Calculated properties

## Si(111) with one Cl on each top Si atom, etch step Cl(g) → Cl (on the site's own Si), with the surface's Si-Si and Si-Si (the named bond) parted (the first reaction of Cl• near the Si-Si back bond of (*Si)2SiCl2; once the site has reacted with 1 Cl2), simulation cell with a 1.15 nm² cross-section parallel to the surface
HSE06-D3(BJ)//r2SCAN+rVV10 results
remark: not checked against measurements; an adsorbed atom starts beneath the surface; includes the strain of a crowded layer; without the halogen atom's spin-orbit coupling
binding energy of the reactant on the surface before reaction (negative if bound): -0.31 eV